DFT results

With PET-OMAD-S+D3(BJ) (machine-learned potential), we obtain for a nanosheet of ZrS2 (uniaxially strained by +1.5% along a shortest lattice vector) (remark: without LO-TO splitting) a highest Γ-point phonon frequency of 340 1/cm.
With MACE-MPA-0 (machine-learned potential), we obtain for MnSnNBi (P3m1, #156) (remark: not the ground state; doubtful: it relaxed to a cell whose proportions differ from the given one's by over 8%) a formation enthalpy of 0.27 eV per atom.
Calculations on ordered MnS0.8Se0.2 (Cm, #8) with PBEsol yield an average of the 4 shortest interatomic distances from the Mn site of 2.403 Å.
Calculations on Sn2FeNbO6 (P4/mmm, #123) (6 GPa) with WC yield a cell volume per atom of 11.8 Å^3/atom.